Computed values

* ZnAl2Se4 (I-42m), (101) surface, 9.7 Å film: LDA VBM depth below vacuum 6.16 eV
* MgHg3SeTe3 (11-20) surface (R3m, rhombohedral), 11.3 Å thick film: r2SCAN+D4 EA 4.44 eV
* CoNi2AgAl4 (P4/mmm), neutral Co vacancy, 32-atom cell: GGA-PBEsol (remark: doubtful) net spin magnetization integrated over the cell 0.000 μ_B
* Cs3CoH6 (110) surface (Fm-3m, cubic), 6.2 Å thick film: GGA-PBEsol EA 1.19 eV
* Hf3Cu6Ga5 (C2/m, monoclinic), neutral Hf-site vacancy (12-fold site), 28-atom cell, chemical potentials of the pure elements: optPBE-vdW (remark: doubtful: it includes the strain energy of another functional's geometry) E_f 2.40 eV
* Mg9Si5 (P63/m, hexagonal), Sn substituting for Mg (4-fold site), 1 out of 18: HSE substitutional energy 1.46 eV
* Pd5Au4Ag2 (P-1), (100) surface, 4.8 Å film: HSEsol (remark: doubtful) near-Fermi-level density of states (DOS, window half-width ≈ 0.2 eV) 0.446 states/eV per atom
* IrCo2Al, film, in (110) orientation,, thickness ~7 Å, Cu replacing the outermost Al atoms: r²SCAN (remark: doubtful) WF 4.79 eV
* ScSbTe (Pnma), (010) surface, 4.0 Å film: r²SCAN mean nearest-neighbour (NN) spacing 2.851 Å, vertical distance between the film's topmost and bottommost nuclei 2.813 Å, shortest nearest-neighbor distance 2.839 Å
* TiNbSi2As2 (P4mm, tetragonal), neutral Nb-on-Ti antisite, 24-site supercell: HSE near-Fermi-level density of states (DOS, window half-width ≈ 0.4 eV) 0.227 states/eV per atom
* SrTlO2Br (P21/m): MACE-MPA-0 (machine-learned potential) mean atomic volume 25.5 Å³/atom
* LiFeTi2O6 (R3), Na substituting for Li, 1 in 4: PBEsol+DMFT (remark: not the ground state) long-time d-shell moment in the paramagnet (maximum over sites) 4.668 μ_B, instantaneous d-shell moment (maximum over sites) 4.701 μ_B